Calculated properties

With DFT-PBE, we obtain for GeNiSi in F-43m (+1% biaxial strain in the (001) plane) a near-Fermi-level density of states (DOS, window half-width ≈ 0.2 eV) of 0.352 states/eV per atom, a Fermi-surface average of vF of 7.465 10⁵ m/s, an E_strain of 1.301 meV per atom and a mean in-plane stress σ∥ (positive = tensile) of 1.452 GPa.
With DFT-PBE, we obtain for tetragonal Y₂InSn₅ in I4/mmm, #139 a near-Fermi-level density of states (DOS, window half-width ≈ 0.2 eV) of 0.504 states/eV per atom, a Voigt–Reuss–Hill shear modulus of 19.23 GPa, a Young's modulus (Voigt–Reuss–Hill average) of 51.89 GPa, a C11 of 89.48 GPa, a C12 of 31.44 GPa and a C13 of 49.90 GPa.
Calculations on rhombohedral MgHg in R-3m, #166 with DFT-PBE yield a near-Fermi-level density of states (DOS, window half-width ≈ 0.2 eV) of 0.404 states/eV per atom and a Fermi-surface average of vF of 10.85 10⁵ m/s.
Calculations on manganese aluminium boride MAB phase with DFT-PBE (remark: doubtful) yield a near-Fermi-level density of states (DOS, window half-width ≈ 0.2 eV) of 0.507 states/eV per atom.
With DFT-PBEsol, we obtain for tetragonal Cr₆ZnGeC₂ in P4/mmm, #123 a near-Fermi-level density of states (DOS, window half-width ≈ 0.2 eV) of 1.012 states/eV per atom.
With DFT-PBEsol, we obtain for AuCuSn2 in P-3m1 (-1.6% biaxial strain in the (10-10) plane) a near-Fermi-level density of states (DOS, window half-width ≈ 0.2 eV) of 0.316 states/eV per atom, a Fermi-surface average of vF of 11.59 10⁵ m/s, an E_strain of 2.871 meV per atom and a mean in-plane stress σ∥ (positive = tensile) of -1.621 GPa.
Calculations on monoclinic ZrTi₃Si₄ in Pm, #6 with rSCAN yield a near-Fermi-level density of states (DOS, window half-width ≈ 0.2 eV) of 0.285 states/eV per atom.
With MS2, we obtain for cubic KPdIn in F-43m, #216 (under an applied pressure of 3 GPa) a near-Fermi-level density of states (DOS, window half-width ≈ 0.2 eV) of 0.512 states/eV per atom.
Calculations on tetragonal MnFeNi₆ in P4/mmm, #123 (+2.4% equibiaxial strain in (110)) with SCAN yield a near-Fermi-level density of states (DOS, window half-width ≈ 0.2 eV) of 0.442 states/eV per atom, a DOS spin polarization near EF of -32.07 % and a highest spin moment of any atom of 3.752 Bohr magnetons.
Calculations on cubic hafnium(III) nitride in Fm-3m, #225 (at the lattice parameters of TiN) with SCAN yield a near-Fermi-level density of states (DOS, window half-width ≈ 0.2 eV) of 0.234 states/eV per atom and a Fermi-surface average of vF of 13.33 10⁵ m/s.
Calculations on monoclinic Co₂PtRuSi₄ in Pm, #6 with DFT-PBE yield a near-Fermi-level density of states (DOS, window half-width ≈ 0.2 eV) of 0.387 states/eV per atom.
With DFT-PBEsol, we obtain for rhombohedral Sn₂CGe in R3m, #160 (uniaxial strain ε = +2% along [1-100]) a near-Fermi-level density of states (DOS, window half-width ≈ 0.2 eV) of 0.191 states/eV per atom, a Fermi-surface average of vF of 4.340 10⁵ m/s, an E_strain of 2.116 meV per atom and a uniaxial tensile stress (negative in compression) of 1.659 GPa.
Calculations on rhombohedral Ru₃Cu₃Al₂ in R-3m, #166 with DFT-PBE yield a near-Fermi-level density of states (DOS, window half-width ≈ 0.2 eV) of 0.678 states/eV per atom, a DOS spin polarization near EF of 7.33 % and a highest spin moment of any atom of 1.193 Bohr magnetons.
Calculations on SbBN2 in Pmmn with DFT (LDA) yield a near-Fermi-level density of states (DOS, window half-width ≈ 0.2 eV) of 0.264 states/eV per atom.
Calculations on cubic Ba₂RuSnO₆ in Fm-3m, #225 (under an applied pressure of 6 GPa) with DFT-PBEsol yield a near-Fermi-level density of states (DOS, window half-width ≈ 0.2 eV) of 0.433 states/eV per atom, a DOS spin polarization near EF of -92.41 % and a highest spin moment of any atom of 1.354 Bohr magnetons.
With DFT (LDA), we obtain for CaCu5-type LaCu₅ a near-Fermi-level density of states (DOS, window half-width ≈ 0.2 eV) of 0.693 states/eV per atom.